DFT results

* α-quartz silicon dioxide (P3221, trigonal), copper interstitial (Cu_i), spin state with total moment 1 μB for defect charge +2 and 0 μB for defect charge +1, metastable form of the defect at charge +1: HISS (remark: one vibration describes it poorly; such values missed their lab check) Huang-Rhys parameter for charge state +2, from the relaxed geometry of charge state +1 59, effective vibrational quantum ħΩ at charge +2 along the generalized coordinate Q between charge states +2 and +1 17 meV, Huang-Rhys parameter for charge state +1, from the relaxed geometry of charge state +2 120, effective vibrational quantum ħΩ at charge +1 along the generalized coordinate Q between charge states +2 and +1 9 meV, emission FWHM at 0 K for electron capture in charge state +2 0.50 eV, full width at half maximum of the emission band at 0 K for hole capture at charge +1 0.48 eV